Simulation summary

At the HSEsol level, a neutral vacancy on the O sublattice (site 3 of 3) in NbV<sub>3</sub>O<sub>8</sub> [Cmmm, No. 65] (24-atom cell) shows a net spin moment of the cell of 10 μB and a largest spin moment on one atom of 1.400 μB.
At the DFT-LDA level, a neutral S-on-P antisite (site 2 of 2) in ferroelectric SnPS<sub>3</sub> (40-atom cell) shows a net spin moment of the cell of 0.954 μB and a largest spin moment on one atom of 0.253 μB.
According to DFT-LDA, a neutral vacancy on the N sublattice in willemite-II trisilicon tetranitride (28-atom cell) has a net spin moment of the cell of 1 μB and a largest spin moment on one atom of 0.198 μB.
According to AM05, a neutral vacancy on the Cd sublattice in CdInAlO<sub>4</sub> [R3m, No. 160] (28-atom cell) has a net spin moment of the cell of 2 μB and a largest spin moment on one atom of 0.388 μB.